4H-SiC [P63mc], O_C-P_Si, 4H phase, S = 1/2 center at the C h site and Si k site, net charge +2 e, local symmetry close to Cs
functional: PBEsol on HSE06 geometries
total net spin on carbon atoms: 0.31 electrons
total net spin on oxygen atoms: 0.08 electrons
total net spin on phosphorus atoms: 0.42 electrons
total net spin on silicon atoms: 0.19 electrons